First-principles data

compound	symmetry	functional	result
monoclinic O9 P3 Zn1	Cc	r2SCAN meta-GGA	elastic stiffness constant C46 -5.7 GPa
monoclinic Ag2 Ga2 Se1 Te3	C2	r2SCAN+rVV10	elastic stiffness constant C46 -1.4 GPa
trigonal In1 O6 Te1 Y1	P312	r2SCAN meta-GGA	elastic stiffness constant C11 278 GPa; elastic stiffness constant C12 137 GPa; elastic stiffness constant C13 98.9 GPa; elastic stiffness constant C33 172 GPa; elastic stiffness constant C44 78.3 GPa; elastic stiffness constant C15 -14.0 GPa
monoclinic Al1 Ba1 In1	C2/m	r2SCAN meta-GGA	elastic stiffness constant C44 33.1 GPa; elastic stiffness constant C55 18.2 GPa; elastic stiffness constant C66 36.1 GPa; elastic stiffness constant C15 6.4 GPa; elastic stiffness constant C25 -1.0 GPa; elastic stiffness constant C35 7.5 GPa
monoclinic Bi1 O3 Sr1	C2/m	r2SCAN meta-GGA	elastic stiffness constant C46 -9.3 GPa
triclinic C12H10O16Tb2	P-1	r2SCAN+rVV10	elastic stiffness constant C44 44.2 GPa; elastic stiffness constant C55 21.4 GPa; elastic stiffness constant C66 35.4 GPa; elastic stiffness constant C14 10.8 GPa; elastic stiffness constant C15 -11.3 GPa; elastic stiffness constant C16 7.0 GPa
orthorhombic F4 K2 Pb1	Pbam	r2SCAN meta-GGA	elastic stiffness constant C44 15.5 GPa; elastic stiffness constant C55 15.5 GPa; elastic stiffness constant C66 13.0 GPa
orthorhombic Ga1 Ge1 Ti1	Cmcm	r2SCAN meta-GGA	elastic stiffness constant C44 74.7 GPa; elastic stiffness constant C55 124 GPa; elastic stiffness constant C66 83.4 GPa
tetragonal In7 Pt2 Zr1	I4/mmm	r2SCAN meta-GGA	elastic stiffness constant C11 151 GPa; elastic stiffness constant C12 60.9 GPa; elastic stiffness constant C13 74.5 GPa; elastic stiffness constant C33 151 GPa; elastic stiffness constant C44 36.5 GPa; elastic stiffness constant C66 34.0 GPa
monoclinic C5H11KO8S	P21	r2SCAN+rVV10	elastic stiffness constant C44 6.2 GPa; elastic stiffness constant C55 11.7 GPa; elastic stiffness constant C66 11.6 GPa; elastic stiffness constant C15 -0.9 GPa; elastic stiffness constant C25 -3.9 GPa; elastic stiffness constant C35 -3.1 GPa
monoclinic Al1 H8 Li1 N4	P21/c	r2SCAN+rVV10	elastic stiffness constant C11 25.2 GPa; elastic stiffness constant C12 10.8 GPa; elastic stiffness constant C13 13.4 GPa; elastic stiffness constant C22 27.1 GPa; elastic stiffness constant C23 12.1 GPa; elastic stiffness constant C33 21.9 GPa
rhombohedral Al2 Ga2 Ni3	R-3m	r2SCAN meta-GGA	elastic stiffness constant C11 251 GPa; elastic stiffness constant C12 119 GPa; elastic stiffness constant C13 78.2 GPa; elastic stiffness constant C33 276 GPa; elastic stiffness constant C44 57.4 GPa; elastic stiffness constant C14 -20.0 GPa
orthorhombic In1 Rh6 Sc5	Cmmm	r2SCAN meta-GGA	elastic stiffness constant C11 246 GPa; elastic stiffness constant C12 112 GPa; elastic stiffness constant C13 110 GPa; elastic stiffness constant C22 247 GPa; elastic stiffness constant C23 108 GPa; elastic stiffness constant C33 242 GPa
tetragonal Fe1 Ir4 La2 P3	P-4m2	r2SCAN meta-GGA	elastic stiffness constant C11 286 GPa; elastic stiffness constant C12 137 GPa; elastic stiffness constant C13 130 GPa; elastic stiffness constant C33 307 GPa; elastic stiffness constant C44 100 GPa; elastic stiffness constant C66 98.6 GPa
triclinic C10H10Cl6N2O2U	P-1	r2SCAN+rVV10	elastic stiffness constant C45 2.4 GPa; elastic stiffness constant C46 -3.8 GPa; elastic stiffness constant C56 -2.0 GPa
AgGa5Al6	C2/m	r2SCAN meta-GGA	elastic stiffness constant C44 18.8 GPa; elastic stiffness constant C55 21.3 GPa; elastic stiffness constant C66 20.5 GPa; elastic stiffness constant C15 -6.9 GPa; elastic stiffness constant C25 5.4 GPa; elastic stiffness constant C35 -1.6 GPa
CaZr4Se8	R-3m	r2SCAN+rVV10	elastic stiffness constant C11 118 GPa; elastic stiffness constant C12 27.2 GPa; elastic stiffness constant C13 20.7 GPa; elastic stiffness constant C33 47.8 GPa; elastic stiffness constant C44 23.9 GPa; elastic stiffness constant C14 -9.2 GPa
orthorhombic Cu1 Pd1 S2	Pmna	r2SCAN meta-GGA	elastic stiffness constant C11 222 GPa; elastic stiffness constant C12 81.0 GPa; elastic stiffness constant C13 86.5 GPa; elastic stiffness constant C22 89.4 GPa; elastic stiffness constant C23 85.7 GPa; elastic stiffness constant C33 104 GPa
SrNi2	C2/m	r2SCAN meta-GGA	elastic stiffness constant C46 10.8 GPa
HoCoGa5	P4/mmm	r2SCAN meta-GGA	elastic stiffness constant C11 195 GPa; elastic stiffness constant C12 39.9 GPa; elastic stiffness constant C13 56.7 GPa; elastic stiffness constant C33 190 GPa; elastic stiffness constant C44 58.4 GPa; elastic stiffness constant C66 53.9 GPa
monoclinic Na1 O5 P1 Ti1	P21/c	r2SCAN meta-GGA	elastic stiffness constant C44 41.9 GPa; elastic stiffness constant C55 78.9 GPa; elastic stiffness constant C66 63.4 GPa; elastic stiffness constant C15 23.9 GPa; elastic stiffness constant C25 11.5 GPa; elastic stiffness constant C35 6.1 GPa
hexagonal Al3 Mg1 Zr5	P63/mcm	r2SCAN meta-GGA	elastic stiffness constant C11 191 GPa; elastic stiffness constant C12 77.4 GPa; elastic stiffness constant C13 42.5 GPa; elastic stiffness constant C33 204 GPa; elastic stiffness constant C44 61.3 GPa
triclinic O11 Pb1 Pt4 Sr4	P-1	r2SCAN meta-GGA	elastic stiffness constant C11 211 GPa; elastic stiffness constant C12 61.5 GPa; elastic stiffness constant C13 62.0 GPa; elastic stiffness constant C22 156 GPa; elastic stiffness constant C23 56.1 GPa; elastic stiffness constant C33 151 GPa
orthorhombic B1 Ni1 O4 Sc1	Pmc21	r2SCAN+U	elastic stiffness constant C44 95.2 GPa; elastic stiffness constant C55 48.0 GPa; elastic stiffness constant C66 45.3 GPa
CsCu2ICl2	P21/m	r2SCAN+rVV10	elastic stiffness constant C44 15.4 GPa; elastic stiffness constant C55 7.5 GPa; elastic stiffness constant C66 12.1 GPa; elastic stiffness constant C15 1.1 GPa; elastic stiffness constant C25 1.8 GPa; elastic stiffness constant C35 3.7 GPa
hexagonal As1 C1 V2	P63/mmc	r2SCAN meta-GGA	elastic stiffness constant C11 353 GPa; elastic stiffness constant C12 125 GPa; elastic stiffness constant C13 157 GPa; elastic stiffness constant C33 359 GPa; elastic stiffness constant C44 173 GPa
orthorhombic Cu1 O6 Ta2	Immm	r2SCAN meta-GGA	elastic stiffness constant C44 65.2 GPa; elastic stiffness constant C55 90.7 GPa; elastic stiffness constant C66 91.2 GPa
Ca3PBr3	I4132	r2SCAN+rVV10	elastic stiffness constant C11 66.4 GPa; elastic stiffness constant C12 9.7 GPa; elastic stiffness constant C44 15.4 GPa
monoclinic Ca3 Ge2 Ni4	C2/m	r2SCAN meta-GGA	elastic stiffness constant C44 55.4 GPa; elastic stiffness constant C55 18.2 GPa; elastic stiffness constant C66 26.4 GPa; elastic stiffness constant C15 -8.2 GPa; elastic stiffness constant C25 8.5 GPa; elastic stiffness constant C35 8.6 GPa
triclinic Mg1 O12 W4	P1	r2SCAN+U	elastic stiffness constant C44 51.0 GPa; elastic stiffness constant C55 59.6 GPa; elastic stiffness constant C66 107 GPa; elastic stiffness constant C14 -7.4 GPa; elastic stiffness constant C15 -1.6 GPa; elastic stiffness constant C16 -2.5 GPa
AgCu3F9	P21/m	r2SCAN meta-GGA	elastic stiffness constant C44 25.3 GPa; elastic stiffness constant C55 47.9 GPa; elastic stiffness constant C66 30.9 GPa; elastic stiffness constant C15 -12.2 GPa; elastic stiffness constant C25 -3.5 GPa; elastic stiffness constant C35 -5.0 GPa
BaPdAl	P4/nmm	r2SCAN+rVV10	elastic stiffness constant C11 58.7 GPa; elastic stiffness constant C12 19.4 GPa; elastic stiffness constant C13 12.8 GPa; elastic stiffness constant C33 12.8 GPa; elastic stiffness constant C44 13.2 GPa; elastic stiffness constant C66 9.2 GPa